Simulation summary

According to HSE06, tetragonal Ga2In2Ca4PN3 (space group I4mm) (remark: doubtful: it includes the strain energy of another functional's geometry) has a mixing enthalpy with respect to P4mm Ca2InGaN2 and P4mm Ca2InGaP2 of 68.23 meV per atom.